Computed values

amorphous phase of InGaZnO$_{4}$ (270 K/ps quench), Ga atom (bonded to 4 O; 2.58 Å from the defect) at interstitial H (charge +1; as a hydroxyl; nearest metals Ga at 2.4 Å, Zn at 2.6 Å, Ga at 2.6 Å, In at 2.7 Å and In at 2.7 Å); HSE06 on r²SCAN geometries (remark: such values missed their lab check; a learned potential made the glass); ⁷¹Ga quadrupolar coupling constant C_Q 20.0 MHz